Computed values

compound	space group	theory	remark	bulk modulus [GPa]
Ga₂AlSbAs₂	Cm, #8	r²SCAN	-	66
CoAl₂	Fm-3m, #225	r²SCAN	-	127
Au₂Cu₂Sn	I4mm, #107	MACE-MPA-0 (machine-learned potential)	-	100
W₈Hg	I4/mmm, #139	PET-MAD-S 1.6 (machine-learned potential)	-	240
Mg₃STe₂	Imm2, #44	PET-OMAD-S (machine-learned potential)	-	40
HfTa₂Pt₂S₁₀	C2/m, #12	rVV10	-	45
Cs₂SeN₂	R-3m, #166	BEEF-vdW	-	12
Ba₂SrO₃	Cmcm, #63	GGA-PBEsol	-	78
NbCr₂C₂N	Amm2, #38	r²SCAN	-	333
Sc6TaO12	R-3	GGA-PBEsol	-	169
MgHf₂Ir₃	P4/mmm, #123	GGA-PBEsol	-	175
Cu₂InScSe₃S	P1, #1	GGA-PBEsol	-	66
Ta₃C₂As	P6₃/mmc, #194	PET-OMat-S (machine-learned potential)	-	237
ordered Hg₀.₁₂₅Zn₀.₈₇₅S	P3m1, #156	PET-MAD-S 1.6 (machine-learned potential)	-	72
CrCu₃	Pm-3m, #221	GGA-PBEsol	not the ground state	144
Ba₃Bi₂	R-3, #148	GGA-PBEsol	-	25
ordered Mg₀.₅Hg₀.₅S	I-42d, #122	GGA-PBEsol	-	59
Rb2ZrF4Cl2	C2/m	HSE	-	14
LiAgIn₂Se₄	I-4, #82	GGA-PBEsol	-	41
Ti4PtPd	P4/mmm	HSE	-	167
MnFeNi	Imm2, #44	GGA-PBEsol	doubtful	191
Ba3Lu2S6	I4/mmm	GGA-PBEsol	-	51
Ga₃AlP₂Sb₂	Cmm2, #35	GGA-PBEsol	-	66
Ga₄Te₂SeS	R3m, #160	PET-MAD-S 1.6+D3(BJ) (machine-learned potential)	-	29